Calculated properties

compound	functional	shortest distance to an B atom at the transition state of the lowest-barrier hop [Å]	z_TS − z_top(clean) for the lowest-barrier hop [Å]	Bader charge at the transition state of the lowest-barrier hop [e]	magnitude of the adatom's Hirshfeld spin moment at the transition state of the lowest-barrier hop [μB]
single Co adatom on monolayer h-BN	r2SCAN+rVV10	2.13	2.09	0.10	2.81